DFT results

Pd$_{13}$Sn$_2$ (space group P-1, triclinic), neutral palladium antisite on the tin site, 30-atom simulation cell, Pd-rich chemical potentials | r2SCAN | formation energy E$_f$ 0.0 eV
titanium monotelluride (TiTe) (space group P4/nmm, tetragonal), neutral titanium self-interstitial, 32-atom simulation cell, Te-rich chemical potentials | PET-OMAD-S (machine-learned potential) (remark: doubtful: it includes the strain energy of another functional's geometry) | formation energy E$_f$ 3.1 eV
ScPd$_{14}$Zn (space group P4/mmm, tetragonal), neutral boron interstitial defect, 32-atom host supercell, chemical potentials taken from the elemental phases | PET-OMat-S (machine-learned potential) | formation energy E$_f$ -1.1 eV
LaAlGeO5 (space group C2/c), neutral O vacancy (next to 1 Ge), 48-atom cell, from the pure elements | HSE06 (remark: doubtful: it includes the strain energy of another functional's geometry) | formation energy E$_f$ 3.6 eV
ordered Zr$_{0.2}$Ti$_{0.8}$Se$_2$ (space group P-3m1, trigonal), neutral vacant titanium site (site 1 of 2), 45-atom host supercell, chemical potentials taken from the elemental phases | r2SCAN (remark: doubtful: it includes the strain energy of another functional's geometry) | formation energy E$_f$ 6.6 eV
ScIrNiIn (space group F-43m, cubic), neutral vacant nickel site, 32-atom host supercell, chemical potentials taken from the elemental phases | rMS-RPBEl (remark: doubtful: it includes the strain energy of another functional's geometry) | formation energy E$_f$ 0.2 eV
MnFeAl$_2$ (space group I-4m2, tetragonal), neutral vacant aluminum site (site 1 of 2), 36-atom host supercell, chemical potentials taken from the elemental phases | PET-OMat-S (machine-learned potential) | formation energy E$_f$ 2.3 eV
ordered Cd$_{0.25}$Zn$_{0.75}$S$_{0.75}$Se$_{0.25}$ (space group Pma2, orthorhombic), neutral vacant selenium site, 32-atom host supercell, chemical potentials taken from the elemental phases | r²SCAN+rVV10 | formation energy E$_f$ 3.3 eV